DFT results

[r²SCAN] PdTi(110) in P4/mmm, film 3.9 angstroms in thickness: mean nearest-neighbour distance = 2.668 angstrom, distance between the top and bottom atomic planes of the slab = 1.964 angstrom, minimum nearest-neighbour distance = 2.655 angstrom
[r²SCAN] CaTe₃Y₂, (010)-cut slab, ≈9 Å thick, Ca → Mg substitution at the outermost Ca sites: near-Fermi-level density of states (DOS, window half-width ≈ 0.2 eV) = 0.525 states/eV per atom
[MS-PBEl] GaTaO4 in C2/m, (110) surface, 7.2 Å film (remark: doubtful: it includes the strain energy of another functional's geometry): surface formation energy = 0.61 J/m²
[DD-r2SCANH] InSnI3 in R-3: calculated width of the largest electronic gap close to EF = 2.319 eV, calculated ε(lowest unoccupied) − ε(highest occupied) = 2.319 eV